Relaxed structures from a DFT study of the etch step *ZnF + *O + HF(g) + HF(g) → *ZnF-F + *O-H + HF(g), where F is shared with Zn and Zn (HF splitting its H-F bond over ZnF and O, with a second HF as the proton's relay) on fluorinated wurtzite ZnO(0001), with 5.6 bridging F per nm²

They can include metastable forms, forms that only their symmetry keeps from distorting, and reference structures, such as a clean host or a free molecule. Many lattices were held, and may come from another functional. Learned potentials proposed many of the starting structures, and made any amorphous part.

A slab (6 F, 6 H, 48 O and 48 Zn atoms), relaxed in r2SCAN+rVV10 with the first 54 atoms held:
108
Lattice="11.174 0 0 -5.587 9.677 0 0 0 22.5" pbc="T T F"
H 0.863 1.576 6
H 6.45 1.576 6
H 0.863 4.802 6
H 6.45 4.801 6
H 0.863 8.027 6
H 6.45 8.027 6
O 0.86 1.577 6.964
O 6.447 1.577 6.964
O 3.672 3.197 6.997
O 9.259 3.197 6.997
O 0.86 4.803 6.964
O 6.447 4.803 6.964
O -1.915 6.423 6.997
O 3.672 6.423 6.997
O 0.86 8.028 6.964
O 6.447 8.029 6.964
O -1.915 9.648 6.997
O 3.672 9.649 6.997
Zn 4.475 1.585 7.592
Zn 10.062 1.585 7.592
Zn 1.898 3.19 7.625
Zn 7.486 3.19 7.625
Zn -1.112 4.81 7.592
Zn 4.475 4.81 7.592
Zn -3.689 6.416 7.625
Zn 1.899 6.416 7.625
Zn -1.112 8.036 7.592
Zn 4.475 8.036 7.592
Zn -3.689 9.642 7.625
Zn 1.898 9.642 7.625
O 4.606 1.587 9.586
O 10.193 1.587 9.586
O 1.751 3.179 9.559
O 7.339 3.179 9.559
O -0.981 4.812 9.586
O 4.606 4.812 9.586
O 1.752 6.405 9.559
O 7.339 6.405 9.559
O -0.981 8.038 9.586
O 4.606 8.038 9.586
O -3.836 9.63 9.559
O 1.751 9.63 9.559
Zn 3.638 3.2 10.166
Zn 9.225 3.2 10.166
Zn -1.949 6.425 10.166
Zn 3.638 6.425 10.166
Zn -1.949 9.651 10.166
Zn 3.638 9.651 10.166
Zn 0.864 1.565 10.272
Zn 6.451 1.565 10.272
Zn 0.864 4.791 10.272
Zn 6.451 4.79 10.272
Zn 0.864 8.016 10.272
Zn 6.451 8.016 10.272
O 3.583 3.189 12.131
O 9.17 3.19 12.131
O -2.006 6.417 12.131
O 3.581 6.416 12.131
O -2.004 9.643 12.131
O 3.583 9.643 12.131
O 0.886 1.573 12.235
O 6.473 1.574 12.235
O 0.885 4.799 12.234
O 6.472 4.799 12.234
O 0.885 8.026 12.234
O 6.471 8.026 12.234
Zn 4.557 1.578 12.69
Zn 10.144 1.578 12.69
Zn -1.032 4.804 12.687
Zn 4.555 4.802 12.687
Zn -1.032 8.03 12.688
Zn 4.554 8.029 12.688
Zn 1.781 3.187 12.963
Zn 7.368 3.187 12.963
Zn 1.779 6.413 12.963
Zn 7.365 6.413 12.963
Zn -3.805 9.637 12.966
Zn 1.782 9.638 12.965
O 4.53 1.576 14.623
O 10.117 1.575 14.622
O -1.057 4.801 14.62
O 4.529 4.801 14.62
O -1.058 8.027 14.621
O 4.529 8.026 14.62
O 1.802 3.188 14.973
O 7.388 3.188 14.974
O 1.8 6.413 14.972
O 7.386 6.412 14.972
O -3.786 9.639 14.976
O 1.802 9.638 14.974
Zn 3.716 3.189 15.313
Zn 9.303 3.188 15.31
Zn -1.873 6.414 15.308
Zn 3.714 6.414 15.31
Zn -1.87 9.64 15.313
Zn 3.717 9.638 15.314
Zn 0.687 1.576 15.555
Zn 6.275 1.576 15.553
Zn 0.687 4.8 15.552
Zn 6.272 4.8 15.554
Zn 0.685 8.025 15.556
Zn 6.272 8.023 15.555
F -0.285 3.187 16.649
F -0.288 6.415 16.648
F 5.298 6.414 16.649
F -0.286 9.638 16.65
F 5.298 3.191 16.65
F 5.297 9.635 16.651

A slab (7 F, 7 H, 48 O and 48 Zn atoms), relaxed in r2SCAN+rVV10 with the first 54 atoms held:
110
Lattice="11.174 0 0 -5.587 9.677 0 0 0 22.5" pbc="T T F"
H 0.863 1.576 6
H 6.45 1.576 6
H 0.863 4.802 6
H 6.45 4.801 6
H 0.863 8.027 6
H 6.45 8.027 6
O 0.86 1.577 6.964
O 6.447 1.577 6.964
O 3.672 3.197 6.997
O 9.259 3.197 6.997
O 0.86 4.803 6.964
O 6.447 4.803 6.964
O -1.915 6.423 6.997
O 3.672 6.423 6.997
O 0.86 8.028 6.964
O 6.447 8.029 6.964
O -1.915 9.648 6.997
O 3.672 9.649 6.997
Zn 4.475 1.585 7.592
Zn 10.062 1.585 7.592
Zn 1.898 3.19 7.625
Zn 7.486 3.19 7.625
Zn -1.112 4.81 7.592
Zn 4.475 4.81 7.592
Zn -3.689 6.416 7.625
Zn 1.899 6.416 7.625
Zn -1.112 8.036 7.592
Zn 4.475 8.036 7.592
Zn -3.689 9.642 7.625
Zn 1.898 9.642 7.625
O 4.606 1.587 9.586
O 10.193 1.587 9.586
O 1.751 3.179 9.559
O 7.339 3.179 9.559
O -0.981 4.812 9.586
O 4.606 4.812 9.586
O 1.752 6.405 9.559
O 7.339 6.405 9.559
O -0.981 8.038 9.586
O 4.606 8.038 9.586
O -3.836 9.63 9.559
O 1.751 9.63 9.559
Zn 3.638 3.2 10.166
Zn 9.225 3.2 10.166
Zn -1.949 6.425 10.166
Zn 3.638 6.425 10.166
Zn -1.949 9.651 10.166
Zn 3.638 9.651 10.166
Zn 0.864 1.565 10.272
Zn 6.451 1.565 10.272
Zn 0.864 4.791 10.272
Zn 6.451 4.79 10.272
Zn 0.864 8.016 10.272
Zn 6.451 8.016 10.272
O 3.58 3.177 12.129
O 9.191 3.193 12.14
O 3.583 6.399 12.137
O -1.982 9.646 12.118
O 3.623 9.662 12.148
O 0.89 1.602 12.227
O 6.476 1.572 12.226
O 0.88 4.818 12.223
O 6.455 4.783 12.238
O -2 6.456 12.152
O 0.871 8.043 12.243
O 6.456 7.977 12.213
Zn 4.559 1.578 12.729
Zn -1.031 4.829 12.684
Zn 4.539 4.777 12.736
Zn 4.551 8.011 12.694
Zn 10.167 1.602 12.751
Zn -1.024 8.063 12.776
Zn -3.832 9.646 12.786
Zn 7.375 3.179 12.947
Zn 1.775 6.425 12.95
Zn 1.8 9.648 12.948
Zn 1.789 3.218 12.979
Zn 7.363 6.374 12.971
H -2.983 8.421 14.507
O 4.597 1.589 14.645
O -1.045 4.835 14.615
O 4.503 7.996 14.631
O -0.895 1.611 14.7
O 4.495 4.747 14.671
O -1.128 8.118 14.735
O -3.609 9.14 14.721
O 7.449 3.174 14.945
O 1.773 3.307 14.945
O 1.875 9.666 14.942
O 7.393 6.324 14.998
O 1.778 6.49 14.954
Zn 3.803 9.675 15.247
Zn -1.827 3.21 15.302
Zn 3.679 6.372 15.304
Zn 3.67 3.113 15.442
Zn -1.856 6.412 15.366
Zn 6.356 1.59 15.537
Zn 0.697 4.882 15.544
Zn 3.786 0.135 15.647
Zn 6.265 4.732 15.559
Zn 6.201 7.886 15.623
Zn 0.7 8.089 15.558
Zn 0.754 1.772 15.876
F 2.57 1.373 16.649
F 5.543 9.618 16.571
F 5.391 3.19 16.674
F -0.325 3.297 16.743
F -0.277 6.423 16.671
F 5.248 6.396 16.686
F -0.079 9.653 16.738

A slab (7 F, 7 H, 48 O and 48 Zn atoms), relaxed in r2SCAN+rVV10 with the first 54 atoms held:
110
Lattice="11.174 0 0 -5.587 9.677 0 0 0 22.5" pbc="T T F"
H 0.863 1.576 6
H 6.45 1.576 6
H 0.863 4.802 6
H 6.45 4.801 6
H 0.863 8.027 6
H 6.45 8.027 6
O 0.86 1.577 6.964
O 6.447 1.577 6.964
O 3.672 3.197 6.997
O 9.259 3.197 6.997
O 0.86 4.803 6.964
O 6.447 4.803 6.964
O -1.915 6.423 6.997
O 3.672 6.423 6.997
O 0.86 8.028 6.964
O 6.447 8.029 6.964
O -1.915 9.648 6.997
O 3.672 9.649 6.997
Zn 4.475 1.585 7.592
Zn 10.062 1.585 7.592
Zn 1.898 3.19 7.625
Zn 7.486 3.19 7.625
Zn -1.112 4.81 7.592
Zn 4.475 4.81 7.592
Zn -3.689 6.416 7.625
Zn 1.899 6.416 7.625
Zn -1.112 8.036 7.592
Zn 4.475 8.036 7.592
Zn -3.689 9.642 7.625
Zn 1.898 9.642 7.625
O 4.606 1.587 9.586
O 10.193 1.587 9.586
O 1.751 3.179 9.559
O 7.339 3.179 9.559
O -0.981 4.812 9.586
O 4.606 4.812 9.586
O 1.752 6.405 9.559
O 7.339 6.405 9.559
O -0.981 8.038 9.586
O 4.606 8.038 9.586
O -3.836 9.63 9.559
O 1.751 9.63 9.559
Zn 3.638 3.2 10.166
Zn 9.225 3.2 10.166
Zn -1.949 6.425 10.166
Zn 3.638 6.425 10.166
Zn -1.949 9.651 10.166
Zn 3.638 9.651 10.166
Zn 0.864 1.565 10.272
Zn 6.451 1.565 10.272
Zn 0.864 4.791 10.272
Zn 6.451 4.79 10.272
Zn 0.864 8.016 10.272
Zn 6.451 8.016 10.272
O 9.167 3.212 12.137
O -2.012 6.435 12.129
O 3.597 6.42 12.14
O -1.987 9.646 12.119
O 3.618 9.625 12.148
O 0.864 1.623 12.213
O 6.453 1.557 12.243
O 3.581 3.159 12.152
O 0.863 4.82 12.238
O 6.461 4.779 12.224
O 0.881 8.028 12.226
O 6.474 7.995 12.228
Zn 10.134 1.598 12.694
Zn -1.052 4.837 12.734
Zn 4.549 4.786 12.684
Zn -1.036 8.036 12.729
Zn 4.557 1.554 12.777
Zn 4.576 8.008 12.751
Zn -3.837 9.629 12.786
Zn 7.357 3.171 12.949
Zn 1.782 6.425 12.95
Zn 1.793 9.628 12.946
Zn 1.769 3.229 12.968
Zn 7.372 6.376 12.98
H 2.575 1.208 14.498
O 10.079 1.618 14.632
O 4.531 4.785 14.615
O -1.002 8.026 14.645
O 1.97 0.475 14.719
O 4.456 1.503 14.735
O -1.101 4.872 14.669
O 4.685 8.006 14.7
O 7.349 6.298 14.947
O 1.854 6.436 14.947
O 1.865 9.616 14.941
O 7.359 3.118 14.954
O 1.796 3.284 14.996
Zn 3.79 9.615 15.245
Zn 9.26 3.245 15.302
Zn 3.751 6.41 15.309
Zn 3.722 3.207 15.365
Zn -1.93 6.504 15.445
Zn 6.273 4.727 15.543
Zn 0.755 8.019 15.541
Zn 6.284 1.523 15.556
Zn 0.599 1.728 15.627
Zn 0.667 4.882 15.555
Zn -1.818 9.486 15.635
Zn 6.332 7.838 15.876
F -3.027 8.237 16.642
F 5.536 9.675 16.573
F -0.348 3.225 16.685
F 5.303 3.204 16.672
F 5.244 6.327 16.748
F -0.206 6.429 16.674
F -0.093 9.641 16.733

A slab (7 F, 7 H, 48 O and 48 Zn atoms), relaxed in r2SCAN+rVV10 with the first 54 atoms held:
110
Lattice="11.174 0 0 -5.587 9.677 0 0 0 22.5" pbc="T T F"
H 0.863 1.576 6
H 6.45 1.576 6
H 0.863 4.802 6
H 6.45 4.802 6
H 0.863 8.027 6
H 6.45 8.027 6
O 0.86 1.577 6.964
O 6.447 1.577 6.964
O 3.672 3.197 6.997
O 9.259 3.197 6.997
O 0.86 4.803 6.964
O 6.447 4.803 6.964
O -1.915 6.423 6.997
O 3.672 6.423 6.997
O 0.86 8.028 6.964
O 6.447 8.029 6.964
O -1.915 9.648 6.997
O 3.672 9.648 6.997
Zn 4.475 1.585 7.592
Zn 10.062 1.585 7.592
Zn 1.898 3.19 7.626
Zn 7.486 3.19 7.626
Zn -1.112 4.81 7.592
Zn 4.475 4.81 7.592
Zn -3.688 6.416 7.626
Zn 1.898 6.416 7.626
Zn -1.112 8.036 7.592
Zn 4.475 8.036 7.592
Zn -3.688 9.642 7.626
Zn 1.898 9.642 7.626
O 4.606 1.587 9.586
O 10.193 1.587 9.586
O 1.752 3.179 9.559
O 7.339 3.179 9.559
O -0.981 4.812 9.586
O 4.606 4.812 9.586
O 1.752 6.405 9.559
O 7.339 6.405 9.559
O -0.981 8.038 9.586
O 4.606 8.038 9.586
O -3.836 9.63 9.559
O 1.752 9.63 9.559
Zn 3.638 3.2 10.166
Zn 9.225 3.2 10.166
Zn -1.949 6.425 10.166
Zn 3.638 6.425 10.166
Zn -1.949 9.651 10.166
Zn 3.638 9.651 10.166
Zn 0.864 1.565 10.272
Zn 6.451 1.565 10.272
Zn 0.864 4.791 10.272
Zn 6.451 4.79 10.272
Zn 0.864 8.016 10.272
Zn 6.451 8.016 10.272
O 3.563 3.183 12.13
O 9.19 3.191 12.141
O 3.59 6.404 12.138
O -2.001 6.451 12.141
O -1.976 9.646 12.113
O 0.907 1.581 12.24
O 6.471 1.569 12.223
O 0.876 4.823 12.223
O 6.449 4.779 12.236
O 6.455 7.965 12.216
O 0.88 8.056 12.234
O 3.635 9.674 12.156
Zn 4.555 1.588 12.712
Zn -1.034 4.827 12.681
Zn 4.535 4.773 12.738
Zn 4.55 8.018 12.697
Zn 10.185 1.614 12.767
Zn -1.026 8.056 12.755
Zn -3.8 9.602 12.8
Zn 7.368 3.173 12.939
Zn 1.775 6.438 12.931
Zn 1.773 3.22 12.989
Zn 7.373 6.368 12.964
Zn 1.809 9.656 12.954
O 4.554 1.591 14.626
O -1.076 4.869 14.611
O 4.516 8.006 14.645
O -0.91 1.678 14.723
O 4.465 4.733 14.674
O -1.064 8.115 14.693
O -3.694 9.199 14.762
O 7.488 0.019 14.948
O 7.404 3.156 14.936
O 1.789 6.544 14.933
O 1.727 3.408 14.963
O 7.388 6.254 14.979
Zn 9.42 0.027 15.251
H 1.323 0.126 15.264
Zn 9.284 3.266 15.305
Zn 3.672 6.371 15.292
Zn -1.877 6.484 15.321
Zn 3.738 0.061 15.504
Zn 6.31 1.579 15.544
Zn 3.627 3.097 15.455
Zn 0.663 4.992 15.515
Zn 0.723 8.134 15.548
Zn 6.231 4.686 15.561
Zn 6.226 7.747 15.556
Zn 0.669 2 15.959
F 0.005 0.001 16.527
F 2.519 1.428 16.562
F 5.459 0.001 16.698
F 5.355 3.166 16.684
F 5.245 6.358 16.689
F -0.28 6.458 16.661
F -0.462 3.378 16.819
